Computed values

formula, symmetry, system, functional, remark, result
LuHf3C4, Cmmm, (131) surface, r2SCAN meta-GGA, -, surface energy 2.37 J/m2
Cs2AgNbSe4, "Fddd, orthorhombic", -, HSE06 hybrid DFT, -, calculated band gap 2.67 eV
InAlO3, "P63/mmc, hexagonal", -, r2SCAN meta-GGA, -, bulk modulus 208 GPa
CaTi3N4, "R-3m, rhombohedral", "wavelength: 555, thickness: 200", "PBEsol, for the best-conducting or the mean polarisation", above a zero of ε1 at 1.78 eV that is too damped to count, energy of the lowest plasmon for the best-conducting or the mean polarisation 12.54 eV